According to Boltzmann transport at a constant relaxation time (r2SCAN's bands fitted to HSE06's, with spin-orbit coupling), ordered Sn₀.₂Ge₀.₈Te (R3m, #160) (temperature: 600, bands: hse06, doping: 19) has a Seebeck coefficient at 600 K and an electron concentration of 10¹⁹ cm⁻³ in the constant relaxation time approximation of -363 μV/K, a conductivity mass of electrons (n = 10¹⁹ cm⁻³, T = 600 K) of 0.21 m_e, a N_v*K* for 10¹⁹ electrons/cm³ at T = 600 K of 8.2, a peak thermoelectric power factor (PF) for electrons at 600 K with a constant relaxation time of 10 fs of 104.6 μW/(cm K²), a best-axis power factor S²σ at optimal electron doping at 600 K for a relaxation time of 10 fs of 108.0 μW/(cm K²) and a best-to-worst-axis S²σ ratio at 600 K, at the electron concentration that maximises the best-axis S²σ of 1.1.